Calculated properties

Formula	Symmetry	Functional	Volume per atom [Å^3/atom]
SrSnBr₄	P2/m, #10	rVV10	35.3